First-principles data

ScS (P63/mmc), Y substituting for Sc, 1 in 18 by optB88-vdW -> near-Fermi-level density of states (DOS, window half-width ≈ 0.4 eV) 0.601 states/eV per atom
hexagonal Sc4ZnC2Bi (P-6m2, #187) by WC -> near-Fermi-level density of states (DOS, window half-width ≈ 0.4 eV) 0.599 states/eV per atom
tetragonal TiVO4 (I41md, #109) by PBEsol+SOC -> near-Fermi-level density of states (DOS, window half-width ≈ 0.4 eV) 0.330 states/eV per atom, largest on-site spin moment 0.960 μ_B, max. abs. orbital moment on a single atom 0.022 μ_B
cubic CaMgAgGa (F-43m, #216), lithium atom occupying a silver lattice site, substitution level 1/8 by r²SCAN+SOC -> near-Fermi-level density of states (DOS, window half-width ≈ 0.4 eV) 0.421 states/eV per atom